DFT results

| crystal | system | functional | remark | core-level C 1s binding energy (from the Fermi level, calibrated to one measured line) [eV] |
|---|---|---|---|---|
| pristine RuAl(110) | C atom (in CO; bonded to O, and to 2 Ru of the surface) of reacted W(CO)6 (split into C4O4W (on Al and Ru) and 2 × CO (on Ru)), coverage 1.00 per nm² | r²SCAN ΔSCF on r²SCAN+rVV10 geometries | its lab check passed, but had no case like this; other products may be lower | 285.72 |